Computed values

According to HSE06+D3(BJ), Sn2CdO3 (Pmn21) (on the lattice of Sn2MgO3) has a theoretical E_gap of 1.14 eV.

At the DFT (PBEsol) level, V4Re3 (R-3m) shows a theoretical E_gap of 0.00 eV.